Within DFT-r2SCAN, Ga5In2P7 (space group Imm2) is found to have a calculated widest gap in the density of states around E_F of 1.611 eV and a calculated gap between the highest occupied and lowest unoccupied levels of 1.611 eV. Si_P (site 1 of 2) in tin(II) metaphosphate (SnP2O6) (space group R3) (12.5% Si) was studied in HSE06@PBE, where its calculated widest gap in the density of states around E_F equals 2.072 eV, its calculated gap between the highest occupied and lowest unoccupied levels equals 2.072 eV, its total magnetization of the cell equals 1 μB and its largest single-site spin moment (m_max) equals 0.141 μB.